We ran r²SCAN on AuI (P3221) and found that its calculated density is 7.45 g/cm^3, its energy relative to competing phases is 43 meV/atom and its E_coh is 2.38 eV/atom. Measurements on AuI (P42/ncm) find a density of 8.25 g/cm³ (293 K, pycnometry) and a cohesive energy of 501 kJ/mol (heats of formation).
When Ru₂GeSi (#51) is calculated with r²SCAN, the calculated density is 9.67 g/cm^3, the energy relative to competing phases is 45 meV/atom, the E_coh is 5.71 eV/atom and the electronic density of states at the Fermi level N(E_F) is 0.15 per eV per atom.
We ran r²SCAN on Cu₃AsS₄ (#31) and found that its calculated density is 4.52 g/cm^3, its energy relative to competing phases is 24 meV/atom and its E_coh is 3.58 eV/atom. When it is measured, the density is 4.45 g/cm³ (enargite, natural mineral).
We ran r²SCAN+rVV10 on FeW₄N₇₀F (#1) and found that its calculated density is 2.75 g/cm^3, its energy relative to competing phases is 664 meV/atom and its E_coh is 4.44 eV/atom.